DFT results

compound, space group, functional, result
Gd3MoO7, Pnma, r2SCAN+U, bulk modulus 139 GPa
Ti2RuZn, P4/mmm, r2SCAN, electric field gradient (EFG) V_zz at titanium nuclei -3.16 ×10²¹ V/m²; electric field gradient asymmetry η at the titanium nucleus 0.98; Ti quadrupolar coupling constant C_Q (absolute value) 18.9 MHz; highest Ti NQR frequency 3.62 MHz; electric field gradient (EFG) V_zz at ruthenium nuclei 0.01 ×10²¹ V/m²; electric field gradient (EFG) V_zz at zinc nuclei 0.20 ×10²¹ V/m²
C17H8Br2F4O2, P-1, r2SCAN+rVV10, E above hull 319 meV/atom; atomization energy per atom 5.21 eV per atom; ρ 2.14 g cm⁻³
Rb3IrO4, I4/mmm, HSE06, calculated E_gap 1.74 eV
Sc6CSe3S2, C2/m, r2SCAN, interband ε_2 at 3 eV 4.8; interband ε_2 at 5 eV 9.4
Y6MgSe8, Fm-3m, r2SCAN+rVV10, spectral position of the reflectivity minimum 500 nm; R at the reflectance dip 6 %
Ta3CrB8, P6/mmm, r2SCAN, Fermi-level density of states g(E_F) in the presence of SOC 0.23 per eV per atom; E_coh with spin-orbit coupling 6.91 eV per atom
Ba3Fe2IrO9, P-3m1, r2SCAN+U, calculated minimum direct band gap 0.73 eV; calculated band-gap energy (incl. SOC) 0.64 eV